According to transition-state theory on optB88-vdW//r²SCAN+rVV10, the reaction OH* + PhPO3H2 → C6H6O3P* + H2O (PhPO3H2 = phenylphosphonic acid) on methylated amorphous SiO2 (a model of SiOCH), with 2.8 Si-CH3 and 1.4 OH per nm² (1.45 nm² cell, gas at 10 Pa) (remark: r2SCAN+rVV10 missed its lab check on sticking probabilities; one patch of a glass that a learned potential made; the slab may have a lower form) has a log10 of the net rate per site in s⁻¹ at 150 °C, ignoring competing reactions of -10.4, a log10 of the net rate per site in s⁻¹ at 250 °C, ignoring competing reactions of -6.3, a log10 of the net rate per site in s⁻¹ at 350 °C, ignoring competing reactions of -5.4 and a log10 of the net rate per site in s⁻¹ at 450 °C, ignoring competing reactions of -4.9.

According to transition-state theory on rev-vdW-DF2//r²SCAN+rVV10, the reaction C2F3O2* + H2 → CF3COOH + H* at a full inhibitor layer of CF3COOH (bound by CF3COOH + NH2* → C2O2F3* + NH3; 3.4 per nm²) on amorphous Si3N4 with 4.3 NH2 and 4.3 NH per 100 Å² of surface (surface cell area 1.16 nm², p = 10 Pa) (remark: r2SCAN+rVV10 missed its lab check on layers' densities and losses; its edge-sharing tetrahedra may be unusually reactive; one patch of a glass that a learned potential made; the loss may only thin the layer; the slab has a lower form) has a log10 of the net rate per site in s⁻¹ at 150 °C, ignoring competing reactions of -19.8, a log10 of the net rate per site in s⁻¹ at 250 °C, ignoring competing reactions of -15.5, a log10 of the net rate per site in s⁻¹ at 350 °C, ignoring competing reactions of -12.7 and a log10 of the net rate per site in s⁻¹ at 450 °C, ignoring competing reactions of -10.6.

According to transition-state theory on r²SCAN+rVV10, the reaction C3H7Si* → C3H7* + Si* at a full inhibitor layer of trichloro(propyl)silane (bound by Si(nPr)Cl3 → SiC3H7* + 3 Cl*; 1.3 per nm²) on bare (110) face of tungsten (1.48 nm² surface unit cell) (remark: this method missed its lab check on layers' densities and losses; the product can fall back, so it assumes a further step that takes 1 s; the products may lie far above their lowest places) has a log10 of the net rate per site in s⁻¹ at 150 °C, ignoring competing reactions of -15.6, a log10 of the net rate per site in s⁻¹ at 250 °C, ignoring competing reactions of -12.6, a log10 of the net rate per site in s⁻¹ at 350 °C, ignoring competing reactions of -10.6 and a log10 of the net rate per site in s⁻¹ at 450 °C, ignoring competing reactions of -9.1.

According to transition-state theory on optB88-vdW//r²SCAN+rVV10, the reaction Ru(PhEt)(Et-chd) → Ru(PhEt)* + Et-chd* (Ru(PhEt)(Et-chd) = (1-ethyl-1,4-cyclohexadiene)(ethylbenzene)ruthenium) at a full inhibitor layer of pyridine (bound by pyridine → pyridine*; 2.5 per nm²), less one molecule per cell, on bare (0001) face of ruthenium (surface cell area 1.57 nm², p = 10 Pa) (remark: not checked against measurements; a by-product's leaving isn't counted; from a constrained structure, not a true saddle; the top may be a constrained point on the way into the layer; with estimated vibrations) has a log10 of the net rate per site in s⁻¹ at 150 °C, ignoring competing reactions of 4.2, a log10 of the net rate per site in s⁻¹ at 250 °C, ignoring competing reactions of 4.1 and a log10 of the net rate per site in s⁻¹ at 350 °C, ignoring competing reactions of 4.1.